Simulation summary

[PBEsol] AuC2Hf4P (P-6m2, No. 187): energy of formation = -0.96 eV/atom
[HSE06] GaIr5MoRh (Pmmm, No. 47): energy of formation = -0.39 eV/atom
[BLYP] LaNi2Zn5 (Immm, No. 71) (remark: doubtful: it includes the strain energy of another functional's geometry): energy of formation = -0.33 eV/atom
[r2SCAN] GeMo2Rh12Sn (I4/mmm, No. 139): energy of formation = -0.29 eV/atom